Calculated properties

cadmium sulphide (P3_221) by rVV10 → enthalpy of formation -0.63 eV atom⁻¹; vs lab value: CdS (P63mc): formation enthalpy -34.6 kcal/mol, or -0.75 eV/atom (291 K)
In3GaSb4 (P-4m2) by PET-OMAD-S (machine-learned potential) → enthalpy of formation -0.08 eV atom⁻¹
InPS3Se (P1) by DFT-PBEsol → enthalpy of formation -0.36 eV atom⁻¹
Ru3Nb2Sc (P4/mmm) by hybrid DFT (HSE06) (remark: doubtful: it includes the strain energy of another functional's geometry) → enthalpy of formation -0.61 eV atom⁻¹